DFT results

Compound; Symmetry; Theory; Bulk modulus K [GPa]
tetragonal Al2Ge2O10Te; #136; r2SCAN+rVV10; 245